DFT results

Crystal, Case, Functional, Remark, "Ir 4f7/2 binding energy (referenced to the Fermi level, calibrated to one measured line) [eV]", Ir 4f7/2 relative binding energy (substrate line set to zero) [eV], Initial-state contribution to the substrate-referenced iridium 4f7/2 binding-energy shift [eV], Final-state contribution to the Ir 4f7/2 core-level shift relative to the substrate peak [eV]
"Ir(111), with a quarter layer of O in fcc hollows (2×2)", "surface Ir atom (bonded to 9 Ir, and to F of the adsorbate; 1.2 Å below the adsorbate-free surface's top heavy atom; one of 2 alike) beside reacted XeF2 (split into Xe (on Ir) and 2 × F (on Ir)), coverage 0.98 per nm²", r²SCAN ΔSCF on r²SCAN+rVV10 geometries, "its lab check passed, but had no case like this; other products may be lower", 60.81, 0.01, -0.02, 0.03